Simulation summary

When Ca1 Rh3 Zn2 (space group P6/mmm, No. 191) is calculated with r²SCAN, the absorptive part of the interband relative permittivity at 3 eV is 6.7 and the absorptive part of the interband relative permittivity at 5 eV is 5.8.